Computed values

TaB<sub>2</sub> in P6/mmm, F in an interstitial position, most stable site, F next to 1 B by r2SCAN (remark: the real crystal is probably full of vacancies, unlike this ideal one) → smallest ħω of the three localized F modes in a rigid host lattice 56 meV, F vibrational energy ħω (middle of three modes, frozen host lattice) 56 meV, highest of the three localised-mode energies of fluorine (frozen host) 56 meV
TiC in Fm-3m, bound F–vacancy pair, with the vacancy on the Ti site,, F next to 5 Ti and 2 C, host C displaced off the lattice sites by r2SCAN → smallest ħω of the three localized F modes in a rigid host lattice 37 meV, F vibrational energy ħω (middle of three modes, frozen host lattice) 37 meV, highest of the three localised-mode energies of fluorine (frozen host) 45 meV